Calculated properties

An In atom (bonded to 6 O; 3.03 Å from the defect) at interstitial H (charge -1; as a hydroxyl; nearest metals In at 2.6 Å, In at 2.6 Å, Ga at 2.8 Å, Ga at 2.9 Å and In at 2.9 Å) in amorphous In-Ga oxide (In:Ga = 2:1) was studied in r²SCAN (remark: such values missed their lab check, which had only other elements; a learned potential made the glass; it may ionize in a larger cell; metals trap two of the electrons, and in HSE06 such forms are almost never as stable as charge +1; includes a lasting rearrangement of the glass), where its ¹¹⁵In quadrupole coupling C_Q (eQV_zz/h) equals 267 MHz and its EFG asymmetry parameter η equals 0.58. the bond scission of adsorbed CH3C that gives CH2C* and H* on rhodium (100) was studied in rev-vdW-DF2 (remark: not checked against measurements), where its reaction energy for separately adsorbed reactants and products equals 0.14 eV. The band of the Ga-O stretch of OH bonded to Ga (the higher in wavenumber of 2 such; one mode per cell) at the reacting site before the step O-H* + O-AlCl2* → (O)2AlCl* + HCl (earlier: AlCl3 monomer binds at O-H and loses Cl as HCl) on amorphous InGaZnO4 with 6.9 OH per nm² (1.2 nm² cell) was studied in r2SCAN+rVV10 (remark: not checked against measurements; one small patch, and a learned potential made the glass; other bonds also changed, which the equation doesn't show), where its IR intensity per cell with the field normal to the surface equals 11 km/mol. Within HSE06, a Ge vacancy near the interface of SiO2 on relaxed Si0.25Ge0.75(001) (9.0 Å into the Si0.25Ge0.75 from interface 2, at a site bonded to 3 Ge + 1 Si) (remark: one site in one model) is found to have a net spin polarization N↑ − N↓ in charge state -1 of 1 μ_B, a shortest interatomic distance across the vacant site, Si-Ge, for charge state q = -1 of 2.89 Å and a largest Hirshfeld atomic magnetic moment, on Ge, in charge state -1 of 0.37 μ_B.